the reaction Mo(N(CH3)2)3* → Mo(N(CH3)2)2* + N(CH3)2* on Si-terminated Mo3Si(110)
functional: optB88-vdW//rev-vdW-DF2
remark: this method puts whole depositions too far uphill
energy of reaction with all species adsorbed separately: -0.30 eV

the gas-phase dissociation ZnCl(NEt2)⁺ → ZnCl⁺ + NEt2
functional: ωB97M-V//ωB97X-D3(BJ)
remark: not checked against measurements
D(0 K): 4.15 eV

reaction Sc(Me-amd)Cp2(g) + 4 [Al(CH3)2Cl]2(g) → Al3Sc(s) + AlCp(g) + 4 Al(CH3)Cl2(g) + 17/5 CpH(g) + CH3NCCH2(g) + HCN(g) + 59/5 H2(g), Me-amd: N,N'-dimethylacetamidinate
functional: ωB97M(2) with measured sublimation enthalpies and rev-vdW-DF2's formation energy of the solid
remark: the same calculation in ωB97M-V missed its lab check
enthalpy change of the reaction at 298 K: 18.58 eV

silver, defect pair of a single vacancy and substitutional Cu, minimum-energy geometry along the jump path
functional: r2SCAN meta-GGA
remark: a rival form or path lies close; the same calculation in PBEsol missed its lab check
relaxation volume: -11.2 Å3

bare Ru(0001), reaction [C4H9S]* + MoCl5 → Cl* + [C4H9S]MoCl4 at a full inhibitor layer of butanethiol (bound by BuSH → C4H9S* + ½ H2; 5.7 per nm²), less one molecule per cell,, 1.57 nm² cell, gas at 10 Pa
functional: transition-state theory on optB88-vdW//r²SCAN+rVV10
remark: not checked against measurements; from a constrained structure, not a true saddle; the adsorbed precursor is ionized, so this holds only at about one per cell; the top may be a constrained point on the way into the layer; with estimated vibrations
log10 of the rate constant from the adsorbed state in s⁻¹ at 400 °C: 8.0

(20-25) twin interface in MoP (WC type)
functional: DFT (PBEsol)
remark: not checked against measurements; a lower structure may exist; may depend on the cell's size
GBE (grain boundary energy): 1.655 J/m2

gas-phase reaction ZnMe2(NH2Me) → ZnMe2 + MeNH2
functional: r²SCAN-D4//PBE0-D3(BJ)
remark: not checked against measurements
reaction enthalpy for bond cleavage at 298 K: 35.6 kJ mol⁻¹

bare Cu2O(111), reaction Cu* + Htfac(g) → Cu vacancy holding 1 H + Cu(tfac)(g) (tfac = trifluoroacetylacetonate) at a top Cu atom (originally bonded to 1 O), 1.24 nm² cell
functional: RPBE//r²SCAN+rVV10
remark: r2SCAN+rVV10 missed its lab check on which materials etch; its electronic state is in doubt
energy of the overall reaction per atom removed: 1.03 eV

wet-etch step in which HF and H<sub>3</sub>O⁺ in water jointly break the Si-O bond of the SiO<sub>2</sub> cluster model Si(OSiH<sub>3</sub>)<sub>2</sub>Cl-OSiH<sub>3</sub>, with 3 extra water molecules treated explicitly, 1 mol L⁻¹ preassembled etchant, via an associative pathway
functional: ωB97M-V/C-PCM//B3LYP-D4
remark: this method missed its lab check
complexation free energy at 25 °C (reactant complex minus separated reactants): 51.8 kJ mol⁻¹
first transition-state free energy with respect to infinitely separated reactants (silicon–fluorine bond formation and hydrogen transfer, 25 °C): 86.0 kJ mol⁻¹
ΔG(INT1, adduct) at 25 °C relative to separated reactants: 72.3 kJ mol⁻¹
Gibbs free energy change from the separated reactants to the second intermediate, an adduct, at 25 °C: 59.9 kJ mol⁻¹
ΔG of the product complex vs. separated reactants (25 °C): 30.0 kJ mol⁻¹

magnesium silver antimonide (F-43m), geometry optimized at the r²SCAN level
functional: r²SCAN + Boltzmann transport with a constant relaxation time
remark: this method missed its lab check on Hall coefficients for a constant mean free path; without dispersion, so weakly bound layers or chains may lie too far apart; the mean Hall coefficient's sign depends on the scattering that is assumed
initial slope dρ_H/dB of the ordinary Hall resistivity at 295 K (negative if electron-like): -1.55 ×10⁻¹⁰ m³/C

NbReSi (Ima2), r2SCAN-relaxed structure, c < a < b
functional: HSE06 + Boltzmann transport with a constant mean free path
remark: the same calculation in r2SCAN missed its lab check; the mean Hall coefficient's sign depends on the scattering that is assumed
weak-field ordinary Hall coefficient at 295 K with the magnetic field along the a axis: 7.46 ×10⁻¹⁰ m³/C
ordinary low-field Hall coefficient R<sub>H</sub> for B ∥ b at 295 K (negative for electrons): -14.2 ×10⁻¹⁰ m³/C
R<sub>H</sub> (ordinary, B → 0, B ∥ c, T = 295 K, negative if electron-like): 3.81 ×10⁻¹⁰ m³/C
ordinary R<sub>H</sub> at 295 K (low-field limit, directional average, negative if electron-like): -0.961 ×10⁻¹⁰ m³/C

magnesium-doped tetragonal HfO<sub>2</sub> (space group P42/nmc) with Mg on 3.12% of its cation sites and compensating vacancies on 1.56% of its O sites, Hf<sub>31</sub>MgO<sub>63</sub> SQS supercell, one configuration, matched to the polar phase's (111) plane at +2% biaxial strain, own lowest-energy orientation
functional: r²SCAN+rVV10
remark: the tetragonal cell is distorted, and is tetragonal only on average
effective coordination number of magnesium: 4.7
average first-shell bond length of Mg: 2.076 angstrom
effective coordination number of hafnium: 6.5
average first-shell bond length of Hf: 2.128 angstrom
effective coordination number of oxygen: 3.3
average first-shell bond length of O: 2.128 angstrom

Ga vacancy near the interface of Al2O3 on GaN(0001), 0.8 Å into the GaN from interface 1 (Ga-face (0001) GaN against Al<sub>2</sub>O<sub>3</sub>), site bonded to 3 N + 1 O
functional: HSE06 hybrid DFT
remark: one site in one model; the defect moves or rebonds away from this site; this method missed its lab check
isotropic 14N hyperfine parameter at the most spin-polarized atom in charge state +2: 20.3 MHz

gaseous [BaH2]2
functional: PBE0-D3(BJ)
μ: 0.01 D
HOMO eigenvalue: -4.78 eV
calculated HOMO–LUMO gap: 3.97 eV
ZPE: 52.2 kJ mol⁻¹
standard molar entropy at 298 K: 299 J/(mol K)
harmonic vibrational frequency of the most intense IR band: 869 cm-1

reaction Mo(cyclo[C(CHCH3)CHCHCHCHCH])(PhEt)* → Mo(PhEt)* + cyclo[C(CHCH3)CHCHCHCHCH]* on Mo(110), PhEt: ethylbenzene
functional: RPBE//rev-vdW-DF2
remark: this method puts whole depositions too far uphill
energy of reaction with all species adsorbed separately: -0.69 eV

K<sub>3</sub>Hg<sub>11</sub> (Immm), r2SCAN-optimized geometry with lattice parameters a < b < c
functional: r²SCAN + Boltzmann transport with a constant mean free path
remark: this method missed its lab check; the mean Hall coefficient's sign depends on the scattering that is assumed; the bands' parts of the mean Hall coefficient nearly cancel, so unequal scattering could change even its sign
weak-field ordinary Hall coefficient at 295 K with the magnetic field along the a axis: -6.14 ×10⁻¹⁰ m³/C
ordinary low-field Hall coefficient R<sub>H</sub> for B ∥ b at 295 K (negative for electrons): 7.16 ×10⁻¹⁰ m³/C
R<sub>H</sub> (ordinary, B → 0, B ∥ c, T = 295 K, negative if electron-like): 2.68 ×10⁻¹⁰ m³/C
ordinary R<sub>H</sub> at 295 K (low-field limit, directional average, negative if electron-like): 1.24 ×10⁻¹⁰ m³/C